Crystal  System  Method  Remark  Shorter reacting Si–O bond distance at the saddle point [Å]  Larger reactive Si-O separation at the transition state [Å]  Reacting Mo-O distance at the transition state [Å]
(OH + H)/Si(100)-(2×1) (1 OH and 1 H per dimer, all OH on the same side of the row)  reaction O-[C3H9Si]* + MoO2Cl2 → O-MoOCl2(O[C3H9Si])* at a full inhibitor layer of (dimethylamino)trimethylsilane (bound by SiMe3(NMe2) + H* → SiC3H9* + C2H7N; 3.4 per nm²), 1.18 nm² surface unit cell  r2SCAN+rVV10  -  1.69  2.93  2.98
amorphous SiO$_{2}$ surface bearing 4.1 OH groups per nm²  reaction O-[C4H12NSi]* + MoO2Br2 → O-MoOBr2(O[C4H12NSi])* at a full inhibitor layer of bis(dimethylamino)dimethylsilane (bound by SiMe2(NMe2)2 + H* → SiC4H12N* + C2H7N; 2.1 per nm²), less one molecule per cell,, 1.45 nm² surface unit cell  r2SCAN+rVV10  an unconfirmed saddle; one patch of a glass that a learned potential made; the reference layer relaxed to a lower form; the slab has a lower form  1.87  1.94  2.20